single W adatom on Mo(110) with 0.25 ML Pt substituted into the top layer / DFT (PBEsol) (remark: not checked against measurements; the added element's arrangement is assumed) / hopping diffusion barrier in the easiest direction 1.260 eV / barrier for exchange with a surface atom 1.126 eV
isolated Co atom on Cu(100) precovered with 1/4 monolayer of C / RPBE (remark: not checked against measurements; the added element's arrangement is assumed) / hopping diffusion barrier in the easiest direction 0.508 eV
one adsorbed Y atom on an Au(100) substrate / DFT (PBEsol) (remark: the same calculation in r2SCAN+rVV10 missed its lab check on barriers; the adatom is metastable, as it's lower once it enters or rearranges the surface) / hopping diffusion barrier in the easiest direction 0.798 eV / barrier for exchange with a surface atom 0.164 eV